Crystal  Symmetry  Theory  Remark  Electron band mass [m_0]
Al2AgLiS4  #121  LAK  -  0.33
Sn5S2Se2Te  #160  r2SCAN  doubtful: the gap is so narrow that the bands may be inverted  0.15
ordered AlAs0.5Sb0.5  #115  PBEsol  -  0.13
SnAl4SiSe2  #82  PBEsol  doubtful  0.34
ordered Rb1.5K0.5Se  #115  SCAN  -  0.33
I3BrCl4  #6  MVS  doubtful  2.93
Zn2KBS3Cl2  #155  PBEsol  -  2.18
InBiSb2Se6  #160  r²SCAN+D4  -  0.16
Ag2SrSe2  #164  SCAN  -  0.13
ScIn2AlN4  C2/m  r2SCAN  -  0.21
GaYSi2O7  #5  TASK  -  0.54
PbLiNO  #160  TASK  -  0.12
In2GaAlSbP3  P1  PBEsol+D3(BJ)  -  0.08
Au3Rb2KCs3I3  #8  PBEsol  doubtful  0.38
SiAsS  P-1  r²SCAN+D3(BJ)  -  0.67
AlGa2P2As  #8  r2SCAN  doubtful  0.37
Al3In3P5As  #8  r2SCAN  -  0.29
BeInAlSe4  I-4  r2SCAN  -  0.23
ThCaBr6  #12  rVV10  doubtful  1.83
Zn4Cd2S3Se3  #156  mBJ  -  0.23
Sn2CaS3  #164  LDA  doubtful: the gap is so narrow that the bands may be inverted  0.17
Na3Fr2Cl5  #12  r2SCAN  -  0.38
NaLuSSe  #166  PBEsol  -  0.69
SrBaCs2Cl6  #83  PBEsol+D3  -  0.41